DFT-r2SCAN gives amorphous SiO2/HfO2 with an oxide layer of 75% Cs and 25% P (remark: a learned potential made the glass) an added stack thickness Δt of 3.91 Å and a ΔE per cation vs. crystalline oxide of -1.89 eV.